Calculated properties

anatase (titanium dioxide), vanadium substituting for Ti, 25% V doping, +0.75% biaxial strain in the (001) plane / HSEsol / theoretical highest occupied to lowest unoccupied eigenvalue gap: 2.369 eV / total spin moment ms of the cell: 1 Bohr magnetons / largest atomic spin magnetic moment: 0.962 Bohr magnetons